Crystal	System	Functional	min. W–O bond length (ligand carboxyl O) [Å]	Longest bonded W–O(carboxy) distance [Å]	W–N(amine) distance [Å]	Minimum W–O(oxo) distance [Å]	Longest bond from W to an oxo ligand [Å]
[WO₃(C₂H₄NO₂)(C₂H₅NO₂)]⁻ anion in water	distorted octahedral, singlet, ligand bound by 1 amine N and 2 carboxyl O, protonated at amine N; ligand, in any protonation state: glycinate	B3LYP-D4/C-PCM with no outer waters	2.152	2.299	2.337	1.760	1.794